Calculated properties

CaCoAs₂ [#129], 6 GPa | DFT (r2SCAN) | mean atomic volume 17.5 A^3/atom
TiNb₄ [#12], uniaxial strain ∥ [100]: -1.6% | DFT (LDA) | DOS within ~0.2 eV of EF 1.551 states/eV per atom
Ba2Rh2Zn [C2/c] | DFT (r2SCAN) | mean atomic volume 24.6 A^3/atom
Ca₂NiPdO₆ [#148], R3̄ ordering, 100% unlike pairs | DFT-PBEsol (remark: doubtful) | CBM effective mass 3.79 m_e